DFT results

Si2Cl6 adsorbate on 4H-SiC(0001) with a complete Si–H termination layer, 1.02 intact molecules per nm² | RPBE-D3//r²SCAN+rVV10 (remark: not checked against measurements) | adsorption energy (negative if bound): -0.39 eV